compound	space group	case	theory	remark	result
4H-SiC	P63mc	Ge on Si's site next to a vacancy of C	HSE06 hybrid DFT	-	association energy (Ge_Si× + V_C•• → (Ge_Si-V_C)••, isolated defects minus complex) 0.49 eV; association energy (Ge_Si× + V_C• → (Ge_Si-V_C)•, isolated defects minus complex) 0.51 eV; association energy (Ge_Si× + V_C× → (Ge_Si-V_C)×, isolated defects minus complex) 0.55 eV; association energy (Ge_Si× + V_C′ → (Ge_Si-V_C)′, isolated defects minus complex) 0.59 eV; association energy (Ge_Si× + V_C′′ → (Ge_Si-V_C)′′, isolated defects minus complex) 0.62 eV
HfO2	Pca21	La on Hf's site next to Zr on Hf's site	PBE0	the host may rearrange around La_Hf–Zr_Hf(+2); the host may rearrange around La_Hf(+2)	association energy (La_Hf•• + Zr_Hf× → (La_Hf-Zr_Hf)••, isolated defects minus complex) 0.01 eV
α-quartz SiO2	P3221	C on Si's site next to N on O's site	r2SCAN meta-GGA	the host may rearrange around C_Si–N_O(+1)	association energy (C_Si× + N_O• → (C_Si-N_O)•, isolated defects minus complex) 1.49 eV
diamond cubic Si	Fd-3m	Ag on Si's site next to interstitial H	HSE06 hybrid DFT	-	association energy (p-type limit, EF = Ev, isolated defects minus complex) 0.75 eV; association energy (EF = Ev + Eg/2, isolated defects minus complex) 1.28 eV; association energy (n-type limit, EF = Ec, isolated defects minus complex) 1.18 eV; association energy (neutral defects, isolated defects minus complex) 1.66 eV